Computed values

Crystal, Symmetry, Case, Theory, Result
monoclinic Mg10Ni5Sc4O21, C2/m, -, HSE06, calculated Eg^dir 5.18 eV; mass per unit volume 4.37 g/cm³; ΔE vs. competing phases 55 meV atom⁻¹
monoclinic GdAg12Cd5AlSn5Te12Se12, C2, -, r²SCAN+rVV10, bulk modulus K 43 GPa
trigonal Cu6Te2Se, P-3m1, -, r2SCAN, mass per unit volume 7.09 g/cm³; ΔE vs. competing phases 41 meV atom⁻¹; cohesive energy per atom 3.44 eV per atom; DOS at the Fermi level 0.12 per eV per atom
monoclinic SnTeO4F2, P2/c, (010)-oriented surface, r²SCAN+rVV10, electron affinity (semilocal DFT) 7.57 eV; IE (semilocal DFT) 9.69 eV
SrSn2P2, R-3m, -, r²SCAN+rVV10, net magnetization 0.00 μB per atom
Cd5Al4S11, C2, P on S's site, "the study of a defect (r²SCAN+rVV10, against HSE06's band edges)", "energy of formation of the defect with the Fermi energy at the gap centre, in the growth limit that favours it 1.21 eV"
perovskite CdVO3, -, -, r²SCAN+U, mass per unit volume 6.58 g/cm³; ΔE vs. competing phases 45 meV atom⁻¹
InVO4, Cmcm, (011) surface, r2SCAN, ionization potential (IP) 7.91 eV